DFT results

crystal & symmetry & case & method & remark & result \\
\hline
monoclinic ZrO₂ & No. 14 & Nb–Hf complex (Nb_{Zr}–Hf_{Zr}), defect charge of +1 & r2SCAN meta-GGA & such values missed their lab check, which had only other elements & defect-induced change in the 3d binding energy of one zirconium atom 3.0 Å from the center of the defect (initial-state model, relative to the perfect crystal) 0.22 eV; defect-induced change in the 3d binding energy of one zirconium atom 3.7 Å from the center of the defect (initial-state model, relative to the perfect crystal) 0.27 eV \\
ordered Hf₀.₅Zr₀.₅O₂ & No. 7 & vacancy–Sr complex (V_{O}–Sr_{Hf}), ferroelectric orthorhombic phase with alternating (001) planes of Hf and Zr, q = -2, at the O site neighboring 2 Hf at 2.04–2.13 Å and 1 Zr at 2.17 Å & r2SCAN meta-GGA & such values missed their lab check, which had only other elements & defect-induced change in the 3d binding energy of one zirconium atom 2.8 Å from the center of the defect (initial-state model, relative to the perfect crystal) -0.89 eV; defect-induced change in the 3d binding energy of one zirconium atom 3.4 Å from the center of the defect (initial-state model, relative to the perfect crystal) -0.53 eV \\